According to DFT (PBEsol), Y₆PdPtAg₄ in No. 139 has a volume of 22.2 Å³ per atom.
At the MS2 level, ZrNb in No. 221 shows a volume of 19.9 Å³ per atom.